Computed values

amorphous-phase InGaZnO4, Zn atom (bonded to 3 O and 1 H; to 4 O without the defect; 1.69 Å from the defect) at an O vacancy holding two H (charge 0; as two H on metals; the missing O was bonded to 3 In and 1 Ga; nearest metals Ga at 1.7 Å, In at 2.1 Å, In at 2.3 Å, In at 2.6 Å and Zn at 3.4 Å)
functional: r²SCAN
remark: not checked against measurements; a learned potential made the glass; with the core hole its sign may differ
ΔEB(Zn 1s, initial state) with respect to the pristine-film Zn average: 0.58 eV
Zn 1s BE shift (initial state only, same atom, defective minus pristine): -0.16 eV